formula; symmetry; system; method; remark; result
CdZn4S2Te3; R3m; (10-10) in-plane biaxial strain of +1.6%, no out-of-plane cell relaxation; Stillinger-Weber (force field); without LO-TO splitting; highest Γ-point phonon frequency 405 1/cm
CuInZrSe3; P21/m; -; PET-OMat-S (machine-learned potential); without LO-TO splitting; highest Γ-point phonon frequency 231 1/cm
NaCuC2; P4/mmm; -; HSE; -; formation energy from the elements 0.29 eV atom⁻¹
LiO; P-62m; -; HSE06+BSE; -; binding energy of the lowest Q = 0 exciton 3.353 eV
BaRhPO6; P312; -; HISS; -; average volume per atom 13.1 A^3/atom
Cs4CuAg3Po4; I-42m; -; PET-MAD-S 1.6 (machine-learned potential); doubtful: the cell and its end members may not have kept one structure; mixing enthalpy with respect to P4/nmm CsAgPo and P4/nmm CsCuPo 6.444 meV/atom
VNO2F6; Cmmm; at 4 GPa; rVV10; "doubtful: it relaxed to a cell whose proportions differ from the given one's by over 8%; without LO-TO splitting"; highest Γ-point phonon frequency 2329 1/cm
In3GaSbAs3; Amm2; -; ωB97X; doubtful: the run may have ended in a false, metastable or unconverged electronic or spin state; computed minimum direct energy gap 4.051 eV
CoCu2SiSe4; I-42m; -; r²SCAN; not the ground state; magnetization M 0.38 μ_B/atom
Al2SbBi; I-42d; -; PET-OMAD-S (machine-learned potential); -; formation energy from the elements 0.00 eV atom⁻¹
LaY2C3O9F3; Amm2; -; r²SCAN; doubtful: the cell and its end members may not have kept one structure; mixing enthalpy with respect to P-62m LaCO3F and P-62m YCO3F 8.857 meV/atom
CdNiC2O6; R-3; biaxial ε_∥ = +1%, (0001) plane; HSE; -; "cell length a 4.807 Å; unit-cell edge length c 15.51 Å; D_calc 4.673 g/cm³; mean nearest-neighbour distance 1.466 Å; minimum first-shell coordination distance d_min of C 1.281 Å; largest C–ligand distance in the first coordination shell 1.281 Å"
BaSrMgMoO6; F-43m; -; r²SCAN; -; "cell length a 8.002 Å; D_calc 5.719 g/cm³; mean nearest-neighbour distance 2.118 Å; minimum first-shell coordination distance d_min of Mo 1.920 Å; largest Mo–ligand distance in the first coordination shell 1.920 Å"
Ba2CuO3; Immm; -; HISS; -; electronic DOS in a window of about ±0.4 eV centered on the Fermi energy 0.086 states/eV per atom
SrPdSb; P63/mmc; -; GGA-PBEsol; -; electrical resistivity at 300 K 39.2 μΩ cm
AlNbO4; Cmmm; -; HSE; -; average volume per atom 10.2 A^3/atom